Computed values

An interstitial Mo atom (Mo$_\text{i}$) in wurtzite AlN [P6$_{3}$mc] (neutral defects, 1 × 10²⁰ cm⁻³, 300 K, RTA) was studied in r2SCAN + T-matrix and Boltzmann transport (remark: this method missed its lab check), where its phonon frequency at 50% cumulative lattice thermal conductivity equals 3.0 THz and its phonon mean-free-path threshold below which 50% of heat conduction occurs equals 430 nm. Within HSE06 (partly with r2SCAN force constants) + T-matrix and Boltzmann transport, an interstitial H atom (H$_\text{i}$) in 3C-SiC (defect charge -1, conc. 1E20 cm-3, temp. 300 K, relaxation-time approx., w/o free-carrier scattering) (remark: the same calculation in r2SCAN missed its lab check on dopants that give free carriers; the defect's scattering is probably a little low; may not be converged in the phonon mesh) is found to have a phonon frequency at 50% cumulative lattice thermal conductivity of 3.9 THz and a phonon mean-free-path threshold below which 50% of heat conduction occurs of 980 nm. Within HSE06 (partly with r2SCAN force constants) + T-matrix and Boltzmann transport, a P-on-B substitution (P$_\text{B}$) in BN [F-43m] (q = +1, 1 unpaired spin, defect density 1e20 cm⁻³, RTA at 300 K without phonon-carrier scattering) (remark: the same calculation in r2SCAN missed its lab check on dopants that give free carriers; the defect's scattering is probably a little low; leaves out scattering by the defect's spin or reorientation) is found to have a phonon frequency at 50% cumulative lattice thermal conductivity of 7.2 THz and a phonon mean-free-path threshold below which 50% of heat conduction occurs of 480 nm. Within HSE06 (partly with r2SCAN force constants) + T-matrix and Boltzmann transport, Li on Ga's site in beta-Ga2O3 [C2/m] (tetrahedral Ga site, charge -2, no free-carrier scattering, 1e20 defects/cm³, 300 K, relaxation-time approximation) (remark: the same calculation in r2SCAN missed its lab check on dopants that give free carriers; the defect's scattering is probably a little low; the change in the bonds probably reaches beyond the atoms calculated) is found to have a phonon frequency at 50% cumulative lattice thermal conductivity of 2.1 THz and a phonon mean-free-path threshold below which 50% of heat conduction occurs of 76 nm.